1. gas-phase reaction In(nBu)Cl2 → InHCl2 + C4H8, C4H8: 1-butene: transition-state theory on r2SCAN-D4//PBE0-D3(BJ) (remark: not checked against measurements) log10 of the high-pressure-limit rate constant in s⁻¹ at 200 °C -7.1, log10 of the high-pressure-limit rate constant in s⁻¹ at 300 °C -3.6, log10 of the high-pressure-limit rate constant in s⁻¹ at 400 °C -1.1
2. monoclinic IGZO (InGaZnO₄) [P2/m], defect pair of a Zn antisite on the Ga site and an interstitial H atom, no cation disorder, net spin moment per supercell 1 μB in charge state +1 and 0 μB in charge state 0: HSE06 + one-dimensional multiphonon theory (remark: other routes probably dominate; such values missed their lab check badly, and real capture can be far faster) electron capture cross section by direct multiphonon emission at 300 K for the defect in charge state +1 1.1e-23 cm², electron capture cross section by direct multiphonon emission at 450 K for the defect in charge state +1 3.3e-22 cm², electron capture coefficient Cn at 300 K by direct multiphonon capture, initial charge state +1 2.6e-16 cm³/s, local Arrhenius activation energy of the electron-capture cross-section σn at about 300 K, trap charge +1 before capture 0.21 eV
3. pristine Rh(111), Cl atom (bonded to S; one of 2 alike) of intact adsorbed SOCl2, θ = 1.01 nm⁻²: RPBE ΔSCF on r2SCAN+rVV10 geometries (remark: at best metastable, as a reacted form is lower) binding energy Eb of the chlorine 2p3/2 level with respect to the Fermi energy after calibration to one experimental line 197.57 eV
4. SiH2(NMe2)2 adsorbed on amorphous Al2O3 with 7.2 OH per nm², intact molecule, surface coverage 0.90 nm^-2: r2SCAN+rVV10 (remark: one small patch, and a learned potential made the glass; the surface is metastable, as it has a lower form) min. d(N–Al), adsorbate N to surface Al 2.08 angstrom, largest change in Si–N bond distance upon adsorption 0.099 angstrom, largest change in C–N bond distance upon adsorption 0.045 angstrom, largest change in Si–H bond distance upon adsorption -0.021 angstrom